Computed values

Crystal & System & Method & Remark & Result \\
\hline
substitutional tantalum (Ta_Al) near the interface in an amorphous Al$_{2}$O$_{3}$-on-InGaZnO$_{4}$ stack, both layers amorphous & distance to interface 2 = 0.4 Å, in a-Al$_{2}$O$_{3}$, O coordination number 4 & DFT-HSE06 & one site in one model & net magnetic moment (spin only) in charge state +2 0.00 μB; length of the shortest bond formed by the Ta atom, with O, charge state +2 1.875 Å; IAO charge on the tantalum atom (q = +2) 1.82 e \\
a Si vacancy near the interface of Al2O3 on 4H-SiC(0001) & 5.9 Å into the 4H-SiC from interface 1, the Si face, (0001), of 4H-SiC against Al2O3, at a site bonded to 4 C & DFT-HSE06 & one site in one model; the defect moves or rebonds away from this site & net magnetic moment (spin only) in charge state 0 2 μB; nearest C–C spacing across the vacancy for q = 0 1.57 Å; max. Hirshfeld spin per atom (C, q = 0) 0.48 μB \\
interstitial H near the interface of nitrided SiO2 on 4H-SiC(11-20) & 2.3 Å into the amorphous SiO2 from interface 1, bonded to 1 N at charge +1, bonded to 1 Si at charge -1 & DFT-HSE06 & one site in one model & net magnetic moment (spin only) in charge state 0 1 μB; IAO charge on the hydrogen atom (q = 0) 0.00 e; max. Hirshfeld spin per atom (H, q = 0) 0.71 μB \\
near-interface V_O–N complex for a-Al$_{2}$O$_{3}$ on ZnO(11$\bar{2}$0) & 0.5 angstroms inside the Al$_{2}$O$_{3}$ (amorphous) from interface 1 & DFT-HSE06 & one site in one model & net magnetic moment (spin only) in charge state +2 1 μB; length of the shortest bond formed by the N atom, with O, charge state +2 1.363 Å; IAO charge on the nitrogen atom (q = +2) -0.49 e; max. Hirshfeld spin per atom (N, q = +2) 0.66 μB \\
Ni-for-P substitution in suspended monolayer black phosphorus & - & DFT-HSE06 & the spin is unsure; such sites, shapes and spins missed their lab check & N_↑ − N_↓ (q = -1) 2 μB \\
V_O–N complex near the m-HfO$_{2}$(001)/a-SiO$_{2}$ interface & d = 1.5 Å from interface 1 into m-HfO$_{2}$ & DFT-HSE06 & one site in one model & net magnetic moment (spin only) in charge state +4 1 μB; length of the shortest bond formed by the N atom, with O, charge state +4 1.295 Å; IAO charge on the nitrogen atom (q = +4) 0.06 e; max. Hirshfeld spin per atom (N, q = +4) 0.48 μB \\
interfacial As dangling bond backed by two Ga and one Al, with H added, in Al$_{2}$O$_{3}$ on As-terminated GaAs(001) & in GaAs, 1.0 Å from the lower As-terminated GaAs(001)/Al$_{2}$O$_{3}$ interface (no. 2) & DFT-HSE06 & one site in one model & net magnetic moment (spin only) in charge state 0 0.00 μB \\
near-interface H_i at the Al$_{0.25}$Ga$_{0.75}$N(0001)/Al$_{2}$O$_{3}$ interface & Al$_{2}$O$_{3}$/Al$_{0.25}$Ga$_{0.75}$N(000$\bar{1}$) (N face) interface 2, 0.9 Å into the Al$_{0.25}$Ga$_{0.75}$N, 1 N bonded at q = +1, 2 Al bonded at q = -1 & DFT-HSE06 & one site in one model; its depth differs with its charge & net magnetic moment (spin only) in charge state -1 0.00 μB; length of the shortest bond formed by the H atom, with Al, charge state -1 1.767 Å; IAO charge on the hydrogen atom (q = -1) -0.29 e \\
an N vacancy near the interface of Si3N4 on the polar faces of GaN & 1.8 Å into the amorphous Si3N4 from interface 2, the N face, (000-1), of GaN against Si3N4, at a site bonded to 3 Si & DFT-HSE06 & one site in one model & net magnetic moment (spin only) in charge state +1 0.00 μB; nearest Si–Si spacing across the vacancy for q = +1 2.54 Å \\
interstitial Si near the interface of Si4O5N2 on Si(001) & 4.4 Å into the amorphous Si4O5N2 from interface 1, bonded to 1 N + 1 O at charge +2, bonded to 1 H + 1 N + 1 O + 1 Si at charge 0 & DFT-HSE06 & one site in one model & net magnetic moment (spin only) in charge state +2 0.00 μB; length of the shortest bond formed by the Si atom, with O, charge state +2 1.874 Å; IAO charge on the silicon atom (q = +2) 0.78 e \\
N vacancy close to the GaN(1$\bar{1}$00)/SiO$_{2}$ interface & 0.5 Å into GaN from interface 1, local environment 3 Ga + 1 Si & DFT-HSE06 & one site in one model & net magnetic moment (spin only) in charge state -1 0.00 μB; nearest Ga–Ga spacing across the vacancy for q = -1 2.51 Å \\
a Ge vacancy near the interface of GeO2 on Ge(001) & 2.1 Å into the Ge from interface 1, at a site bonded to 4 Ge & DFT-HSE06 & one site in one model; the defect moves or rebonds away from this site & net magnetic moment (spin only) in charge state -2 0.00 μB; nearest Ge–Ge spacing across the vacancy for q = -2 2.51 Å \\
one S atom on freestanding graphene with a single-ring hole passivated by 6 H atoms, one on each rim atom & at the maximum of the minimum-energy path through the sheet & r2SCAN+rVV10 & - & total magnetization 0.00 μB \\
SiO$_{2}$ layer on Si$_{0.75}$Ge$_{0.25}$(001) strained to match silicon in-plane & Si dangling bond (backed by two Si and one Ge, a centre of the Pb family) with added O near the interface, 0.9 angstroms inside the Si$_{0.75}$Ge$_{0.25}$ from interface 1 & DFT-HSE06 & one site in one model; the passivant also bonds to other atoms & net magnetic moment (spin only) in charge state +1 0.00 μB; length of the shortest bond formed by the O atom, with Si, charge state +1 1.630 Å; IAO charge on the oxygen atom (q = +1) -0.87 e \\
substitutional W_Si near the interface of SiO$_{2}$ on a Si$_{3}$N$_{4}$ substrate & site in the amorphous SiO$_{2}$ film, 1.2 Å off interface 2, bonds to 1 nitrogen and 3 oxygen & DFT-HSE06 & one site in one model & net magnetic moment (spin only) in charge state 0 2 μB; length of the shortest bond formed by the W atom, with N, charge state 0 1.900 Å; IAO charge on the tungsten atom (q = 0) 1.55 e; max. Hirshfeld spin per atom (W, q = 0) 1.58 μB \\
V_As–H complex near the Al$_{2}$O$_{3}$/cation-terminated In$_{0.5}$Ga$_{0.5}$As(001) interface & 7.9 Å into In$_{0.5}$Ga$_{0.5}$As from interface 1 (cation-terminated top (001) face of In$_{0.5}$Ga$_{0.5}$As, in contact with Al$_{2}$O$_{3}$) & DFT-HSE06 & one site in one model & net magnetic moment (spin only) in charge state +1 1 μB; length of the shortest bond formed by the H atom, with Ga, charge state +1 1.614 Å; IAO charge on the hydrogen atom (q = +1) -0.13 e; max. Hirshfeld spin per atom (In, q = +1) 0.21 μB \\